Computed values

Ag2SbSe3 (Cmc21) by r2SCAN+rVV10 => calculated band gap including spin-orbit coupling 0.00 eV
orthorhombic LiMgPtO4 (No. 74) by r²SCAN => calculated band gap including spin-orbit coupling 0.00 eV
orthorhombic Hf3Ge2P (No. 71) by r²SCAN => calculated band gap including spin-orbit coupling 0.00 eV
Ca2RhIr4B4 (Fmmm) by r²SCAN => calculated band gap including spin-orbit coupling 0.00 eV